Calculated properties

We ran r2SCAN+rVV10 on ZrSc₄N₅(3 1 0) in I4/m and found that its work function is 2.4 eV. We ran r²SCAN on Cu₂LaSi₂(1 0 3) in I4/mmm and found that its work function is 3.8 eV. We ran r²SCAN on the (103) surface of Sc3Sb2Se in Immm and found that its work function is 3.6 eV. When the (112) surface of Cu2NiAl in Pmma (no spin) is calculated with r²SCAN, the work function is 4.8 eV. When the (10-11) surface of Ti6Ru6OsAl in R-3m is calculated with r²SCAN, the work function is 3.9 eV. When Co₃MnTi₂(112̄6) in R3̄m is calculated with r²SCAN, the work function is 4.1 eV. We ran r²SCAN on the (301) surface of Ir3Si4 in Pnma and found that its work function is 5.0 eV. We ran r²SCAN on Cu₂NiTi(1 0 0) in Pmmn (no spin) and found that its work function is 4.6 eV.